DFT results

When a neutral B interstitial in Co3Pd in P4/mmm (32-atom cell, Pd-rich growth conditions) is calculated with OFR2 (remark: doubtful: it includes the strain energy of another functional's geometry), the formation enthalpy is -0.14 eV.
We ran PBEsol on a neutral native O interstitial in thallium carbonate (Tl2CO3) in C2/m (36-atom supercell, referenced to the pure elements) and found that its formation enthalpy is 0.21 eV.
When a neutral C vacancy (site 4 of 5) in HfZr3WC5 in R3m (30-atom cell, from the pure elements) is calculated with PBEsol, the formation enthalpy is -0.25 eV.
When the neutral vanadium vacancy (8-fold site) in V3Au2 in I4/mmm (25-atom cell, Au-rich growth conditions) is calculated with HSE06 (remark: doubtful: it includes the strain energy of another functional's geometry), the formation enthalpy is 2.62 eV.
We ran r2SCAN+SOC on a neutral Ru-on-Mg antisite (site 2 of 3) in Mg3Ru in I4/mmm (32-atom cell, Ru-rich growth conditions) (remark: doubtful: it includes the strain energy of another functional's geometry) and found that its formation enthalpy is 0.99 eV.
We ran PBEsol on the neutral Sr vacancy in SrBiBS4 in P-1 (28-atom supercell, referenced to the pure elements) and found that its formation enthalpy is 5.94 eV.
When a neutral Se vacancy (site 3 of 5) in MgZn6Se5Te2 in R3m (42-atom cell, from the pure elements) is calculated with PBEsol, the formation enthalpy is 3.63 eV.
We ran optB88-vdW on a neutral Sc-on-Al antisite in Sc4AgZn2Al in R-3m (32-atom supercell, referenced to the pure elements) (remark: doubtful: it includes the strain energy of another functional's geometry) and found that its formation enthalpy is 1.83 eV.
We ran r2SCAN+D3(BJ) on the neutral O vacancy (5-fold site) in Ba2CuWO6 in I4/mmm (30-atom supercell, referenced to the pure elements) (remark: doubtful: it includes the strain energy of another functional's geometry) and found that its formation enthalpy is 3.96 eV.
When the neutral Pt vacancy (12-fold site) in Pt5AlSi in P4/mmm (28-atom supercell, referenced to the pure elements) is calculated with PBEsol (remark: doubtful), the formation enthalpy is 1.29 eV.
When a neutral Li interstitial in MgVO2 in C2/m (32-atom cell, from the pure elements) is calculated with optPBE-vdW (remark: doubtful: it includes the strain energy of another functional's geometry), the formation enthalpy is 4.73 eV.
We ran r2SCAN on a neutral native Y interstitial in YH2Cl in P6/mmm (32-atom supercell, referenced to the pure elements) and found that its formation enthalpy is 1.04 eV.
When the neutral N vacancy (site 2 of 4) in TaNb2N3 in P-3m1 (48-atom supercell, referenced to the pure elements) is calculated with PBEsol, the formation enthalpy is 3.10 eV.
We ran r2SCAN on a neutral S-on-Sn antisite (next to 2 S and 4 Te) in Sn3Ge3STe5 in P1 (24-atom cell, from the pure elements) and found that its formation enthalpy is 1.22 eV.
When a neutral Ni-on-Ga antisite in LaNi3GaB in P-31m (36-atom supercell, referenced to the pure elements) is calculated with HSE06 (remark: doubtful: it includes the strain energy of another functional's geometry), the formation enthalpy is 0.26 eV.
When the neutral Ir vacancy in Sr2Ir2O7 in Fd-3m (44-atom supercell, referenced to the pure elements) is calculated with PET-OMat-S (machine-learned potential), the formation enthalpy is 4.76 eV.